{"formula": "FeTiO3", "sg": "Cmcm", "xc": "r²SCAN+U", "largest spin moment within a sphere [μB]": 3.27, "expt.": "FeTiO3 (R-3): ordered moment = 4 μB (for Fe, approximate, neutron diffraction)"}